First-principles data

At the HSE06 level, tantalum replacing silicon (Ta_Si) in 4H-SiC (4H polytype, charge -1, spin 1, on the quasi-cubic site of Si, about C3v symmetry, nucleus: C with 3 Si at 1.83 to 1.84 Å and 1 Ta at 2.07 Å, 2.07 Å from the atom with the most spin, mean of 3 alike) (remark: rough, as it's sensitive to the k-mesh) shows an isotropic ¹³C hyperfine coupling a of -6.22 MHz and an axial ¹³C hyperfine coupling b (A∥ = a + 2b) of 1.26 MHz.

At the DD-PBE0 on HSE06 geometries level, substitutional beryllium (Be_C) in cubic diamond (C) (charge 0, spin 1, about Cs symmetry, nucleus: C with 4 C at 1.54 Å, 4.45 Å from the atom with the most spin, mean of 2 alike) shows an isotropic ¹³C hyperfine coupling a of 4.04 MHz, an axial ¹³C hyperfine coupling b (A∥ = a + 2b) of 1.43 MHz and a net spin on the atom (in its Voronoi cell) of 0.019 electrons.